Simulation summary

Q: What does DFT-PBEsol give for a Cu-on-Mn substitution in MnRh2Ga in Fm-3m, #225 (1 in 8)?
A: The electronic DOS in a window of about ±0.4 eV centered on the Fermi energy is 0.629 states/eV per atom, the spin polarization near E_F is 62.43 %, the total spin moment m_s of the cell is 29.1 μ_B and the largest local spin magnetic moment μ_spin is 3.498 μ_B.

Q: What does DFT-PBEsol give for a (11-20)-oriented surface of BaCuSb in P63/mmc, #194 (6.8 Å film)?
A: The valence band maximum below the vacuum level is 3.53 eV.